{"formula": "VSi₂", "sg": "P6₂22", "case": "random distribution of silicon vacancies, 3.2 per 100 lattice sites, i.e. 5% of the Si sublattice, ferromagnetic initialization, static lattice, directionally averaged", "xc": "r2SCAN + Kubo-Greenwood on PBEsol geometries", "remark": "the host has few or slow carriers, so it may be off severalfold; some moments ended antiparallel, which may not be the lowest order; this functional tends to overestimate metals' moments", "single-spin-channel residual resistivity ρ_0 (spin parallel to the initial magnetisation) [μΩ-cm]": 260, "single-spin-channel residual resistivity ρ_0 (spin antiparallel to the initial magnetisation) [μΩ-cm]": 260}
{"formula": "CoSi₂", "sg": "Fm-3m", "case": "cobalt atoms randomly occupying silicon lattice sites, 5.8 per 100 lattice sites, i.e. 9% of the Si sublattice, ferromagnetic initialization, static lattice, directionally averaged", "xc": "PBEsol + Kubo-Greenwood", "single-spin-channel residual resistivity ρ_0 (spin parallel to the initial magnetisation) [μΩ-cm]": 210, "single-spin-channel residual resistivity ρ_0 (spin antiparallel to the initial magnetisation) [μΩ-cm]": 300}
{"formula": "NiSi", "sg": "Pnma", "case": "random substitution of nickel by vanadium, 12.0 per 100 lattice sites, i.e. 24% of the Ni sublattice, ferromagnetic initialization, static lattice, directionally averaged", "xc": "r2SCAN + Kubo-Greenwood on PBEsol geometries", "remark": "some moments ended antiparallel, which may not be the lowest order; a cell changed shape, which a film might not allow; this functional tends to overestimate metals' moments", "single-spin-channel residual resistivity ρ_0 (spin parallel to the initial magnetisation) [μΩ-cm]": 460, "single-spin-channel residual resistivity ρ_0 (spin antiparallel to the initial magnetisation) [μΩ-cm]": 430}
{"formula": "MoSi₂", "sg": "I4/mmm", "case": "molybdenum atoms randomly occupying silicon lattice sites, 5.8 per 100 lattice sites, i.e. 9% of the Si sublattice, ferromagnetic initialization, static lattice, directionally averaged", "xc": "LDA + Kubo-Greenwood on PBEsol geometries", "remark": "the true value may be far higher, owing to localization; the host has few or slow carriers, so it may be off severalfold; run without spin, though such a defect may be magnetic; relaxed without spin", "single-spin-channel residual resistivity ρ_0 (spin parallel to the initial magnetisation) [μΩ-cm]": 780, "single-spin-channel residual resistivity ρ_0 (spin antiparallel to the initial magnetisation) [μΩ-cm]": 780}
{"formula": "a-Ni₅Al₃", "case": "melt-quenched, ferromagnetic initial moments, static lattice", "xc": "r2SCAN + Kubo-Greenwood on PBEsol geometries", "remark": "the same calculation in PBEsol missed its lab check on glasses; this functional tends to overestimate metals' moments; a learned potential made the glass", "spin-channel residual resistivity, parallel to the starting moments [μΩ-cm]": 180, "spin-channel residual resistivity, antiparallel to the starting moments [μΩ-cm]": 180}